Computed values

crystal & space group & functional & mean atomic volume [Å³/atom] \\
\hline
cadmium germanium nitride & I-42d, #122 & PBEsol & 13.0 \\
WMo₃Se₄Te₄ & P3m1, #156 & r2SCAN+D3(BJ) & 22.8 \\
Mg3BeSeTe3 & Pmm2 & PET-OMAD-S (machine-learned potential) & 28.5 \\
CGe₂Si₅ & Pmm2, #25 & PBEsol & 17.7 \\